DFT results

interstitial-site O at the 77° asymmetric boundary joining (9 -5 -4 -3) and (-3 8 -5 -7) grain surfaces in Ru (hcp), ML-potential energy ranking 35 of 116 (1 = lowest energy), solute loading 1.09 atoms per nm²
functional: GGA-PBEsol
remark: not checked against measurements; the solute changed the boundary's structure; it moved off that site as it relaxed
E_seg relative to the most stable site in bulk Ru (negative if bound): -1.40 eV